Computed values

Interstitial Ag in MgO in Fm-3m was studied in DD-RSH-CAM (remark: a lower state may be missing; a further charge may be stable; this method missed its lab check), where its lowest thermodynamically stable charge state equals -1 e.

The reaction [C4H10O3P]* + Ru(tmm)(CO)3 → [C4H10O3P]Ru(tmm)(CO)2* + CO (Ru(tmm)(CO)3 = tricarbonyl(trimethylenemethane)ruthenium) at a full inhibitor layer of butylphosphonic acid (bound by BuPO3H2 + OH* → PC4H10O3* + H2O; 3.4 per nm²) on a-SiO₂ (4.1 OH/nm²) (1.45 nm² periodic slab, gas held at 10 Pa) was studied in transition-state theory on HSE06-D3(BJ)//r²SCAN+rVV10 (remark: not checked against measurements; one patch of a glass that a learned potential made; the slab has a lower form; with estimated vibrations), where its Ea for desorption of the gaseous product (Arrhenius, 250 °C) equals 0.33 eV and its log10[k_des(product) (s⁻¹)] at 250 °C equals 12.0.

the gas-phase reaction TaCl4(NHiPr) → TaCl4(NH2) + propene was studied in transition-state theory on CCSD(T)//PBE0-D3(BJ) (remark: not checked against measurements), where its log10 of the high-pressure-limit rate constant in s⁻¹ at 200 °C equals -12.3, its log10 of the high-pressure-limit rate constant in s⁻¹ at 300 °C equals -7.6 and its log10 of the high-pressure-limit rate constant in s⁻¹ at 400 °C equals -4.4.

The etch step *NbF2 + *F → NbF3(g) (the Nb is an adatom, and takes F from the terrace) on Nb(110) with 3.3 F/nm² on the terrace (lateral cell area of 1.23 nm²) was studied in r²SCAN+rVV10, where its q_Bader(F, reacting atom) at the TS equals -0.77 e.

Within transition-state theory on r²SCAN+rVV10, the reaction Cl* + H* → HCl(g) (recombinative desorption) at the two atoms of one dimer (Ge-Cl and Ge-H) on (001)-(2×1) surface of Ge, clean away from the reaction site (2.56 nm² slab cell) (remark: this method missed its lab check on barriers; the products lie above the transition state) is found to have a common logarithm of the reaction rate constant over the barrier (s⁻¹) at T = 300 °C of -0.9, a common logarithm of the reaction rate constant over the barrier (s⁻¹) at T = 400 °C of 1.2 and a common logarithm of the reaction rate constant over the barrier (s⁻¹) at T = 500 °C of 2.8.

Within HSE06 on r²SCAN geometries, lithium interstitial at a coherent twin boundary (CTB) lying on (111) in indium(III) arsenide in No. 216 (rotational twin, charge state +1) (remark: not checked against measurements) is found to have a minimum segregation energy over sites in the planar fault, for the side of the polar fault on which the defect has the lower energy, negative if bound to the fault of 0.002 eV and a minimum segregation energy over sites near the planar fault, for the side of the polar fault on which the defect has the lower energy, negative if bound to the fault of -0.006 eV.

The silicon recoil atom in silicon nitride (β-Si₃N₄ crystal structure, CN = 4 (N), 182-atom box at 0 K, [-0.9 -0.1 1 -0.09] recoil, 56° from a direct hit on a bonded neighbour, N atom 3.0 Å downrange at a lateral offset of 1.3 Å) was studied in r²SCAN molecular dynamics, where its maximum PKA displacement at a recoil energy of 88.7 eV equals 10.28 Å.

Within HSE06 on r²SCAN geometries, a Ga atom (bonded to 4 O; 3.33 Å from the defect) at an O vacancy (charge 0; the missing O was bonded to 2 In, 1 Ga and 1 Zn; nearest metals Zn at 1.8 Å, Ga at 1.9 Å, In at 2.6 Å, In at 2.6 Å and Ga at 3.3 Å) in reduced-density amorphous InGaZnO₄ (ρ = 4.75 g cm⁻³) (remark: such values missed their lab check; a learned potential made the glass) is found to have a ⁷¹Ga NMR quadrupolar coupling parameter C_Q of -21.9 MHz.